When BiCo2LiO4 in P4/nmm, tetragonal is calculated with PBE+U, the max. atomic spin moment ms is 2.630 Bohr magnetons.
When LiFeRhF6 in P42nm is calculated with PBE+U, the lattice constant a is 4.754 Å and the unit-cell parameter c is 9.524 Å.